First-principles data

crystal & symmetry & system & theory & remark & energy of substitution [eV] \\
\hline
orthorhombic LiSi$_2$N$_3$ & Cmc2$_1$ & antimony at the silicon position, 1 out of 12 & DFT-PBE & - & 6.45 \\
cubic HfSc$_3$N$_4$ & Pm$\bar{3}$m & carbon at the nitrogen position (next to 2 Hf and 4 Sc), 1 out of 16 & DFT-r2SCAN & - & 2.36 \\
trigonal TiPtSe$_4$ & P$\bar{3}$m1 & arsenic at the selenium position (next to 3 Ti), 1 out of 16 & PET-OMAD-S (machine-learned potential) & doubtful: it includes the strain energy of another functional's geometry & 1.31 \\
orthorhombic LiCr$_3$O$_8$ & Pnnm & beryllium at the lithium position, 1 out of 4 & DFT-PBEsol & not the ground state & 0.22 \\
cubic indium & I$\bar{4}$3m & lead substitutional (site 1 of 4), 1 out of 29 & DFT-PBE & - & -0.03 \\
trigonal HfZrSnS$_6$ & P3m1 & bismuth at the zirconium position, 1 out of 4 & PBE+D3(BJ) & - & 4.96 \\
monoclinic SnSi$_5$C$_6$ & Cm & aluminum at the tin position, 1 out of 4 & DFT-PBE & - & -0.91 \\
orthorhombic ordered W$_{0.5}$Mo$_{0.5}$S$_{0.5}$Se$_{1.5}$ & Pmn2$_1$ & iron at the molybdenum position, 1 out of 4 & rVV10 & - & 2.31 \\
orthorhombic CaCu$_2$O$_3$ & Pmmn & aluminum at the copper position, 1 out of 8 & PBE+D3(BJ) & doubtful: it includes the strain energy of another functional's geometry & -4.62 \\
trigonal Al$_6$P$_5$N & P31m & sulfur at the phosphorus position (site 1 of 2), 1 out of 15 & MACE-MPA-0 (machine-learned potential) & - & -0.88 \\
rhombohedral ordered Sr$_{0.5}$Ca$_{0.5}$O & R$\bar{3}$m & phosphorus at the oxygen position, 1 out of 14 & SevenNet-l3i5 (machine-learned potential) & - & 5.75 \\
rhombohedral ordered Ge$_{0.75}$Si$_{0.25}$ & R3m & aluminum at the silicon position, 1 out of 7 & MACE-MPA-0 (machine-learned potential) & - & 0.11 \\
trigonal platinum disulfide & P$\bar{3}$m1 & chlorine at the sulfur position, biaxial ε$_∥$ = -0.8% on (0001), doping level 1/18 & MACE-MPA-0+D3(BJ) (machine-learned potential) & - & 0.43 \\
triclinic SnSi$_2$CGe$_2$ & P1 & bismuth at the tin position (next to 2 C and 2 Ge), 1 out of 6 & PET-OMAD-S (machine-learned potential) & - & 0.39 \\
hexagonal Ta$_6$AlSiC$_4$ & P$\bar{6}$m2 & nitrogen at the carbon position (site 1 of 2), 1 out of 16 & DFT-PBEsol & - & -0.66 \\
tetragonal Y$_2$BiO$_2$ & I4/mmm & nitrogen at the oxygen position, biaxially strained by -0.75% in the ordered crystal's own (001) plane, 1 out of 10 & DFT-PBEsol & - & 4.09 \\
Mg3O2Se & P-3m1 & P substituting for O, 1 in 8 & DFT-PBEsol & doubtful: it includes the strain energy of another functional's geometry & 4.89 \\
InGaAl4As6 & P2 & Sn substituting for As (next to 4 Al), 1 in 12 & DFT-r2SCAN & - & 2.50 \\
tetragonal KLaTi$_2$O$_6$ & P4/mmm & strontium at the potassium position, 1 out of 4 & DFT (LDA) & - & -2.14 \\
monoclinic ordered Hf$_{0.5}$Zr$_{0.5}$O$_2$ & P2$_1$ & scandium at the zirconium position, 1 out of 4 & DFT-PBE & - & 2.45 \\
tetragonal InBP$_2$ & P$\bar{4}$m2 & germanium at the indium position, 1 out of 8 & PET-OMat-S (machine-learned potential) & - & 0.21 \\
monoclinic ordered MgGe$_{0.5}$Si$_{0.5}$N$_2$ & Pc & carbon at the nitrogen position (site 2 of 4), 1 out of 16 & DFT-PBE & - & 3.49 \\
KNaSe & F-43m & P substituting for Se, 1 in 8 & r2SCAN+D3(BJ) & - & 3.57 \\
monoclinic scandium tantalate & C2/c & zirconium at the scandium position, 1 out of 4 & DFT-r2SCAN & - & 1.55 \\
Mg3Ni20B6 & Fm-3m & Co substituting for Ni (14-fold site), 1 in 20 & RPBE & doubtful: it includes the strain energy of another functional's geometry & 0.39 \\
trigonal Ti$_2$NbAlC$_2$ & P3m1 & molybdenum at the niobium position (6-fold site), 1 out of 8 & MACE-MPA-0 (machine-learned potential) & - & 0.96 \\
Hf7ZrCN7 & P1 & S substituting for N (site 1 of 7), 1 in 14 & DFT-PBEsol & doubtful & 2.21 \\
cotunnite-type CaH2 & Pnma & La substituting for Ca, 1 in 8 & DFT-PBEsol & - & 0.74 \\
rhombohedral ordered In$_{0.5}$Ga$_{1.5}$O$_3$ & R3 & silicon at the indium position, 1 out of 4 & MACE-MPA-0 (machine-learned potential) & - & -1.91 \\
rock-salt NaF & Fm-3m & Zn substituting for Na, 1 in 16 & DFT-PBE & doubtful & 3.83 \\
NbWS3Te & P3m1 & Bi substituting for Te, under +0.8% of biaxial strain in the (0001) plane (on the ordered crystal's own axes), 1 in 4 & rev-vdW-DF2 & - & 1.30 \\
tetragonal ordered Ge$_{0.5}$Si$_{0.5}$O$_2$ & I$\bar{4}$ & gallium at the germanium position, 1 out of 5 & DFT-PBEsol & - & 2.29 \\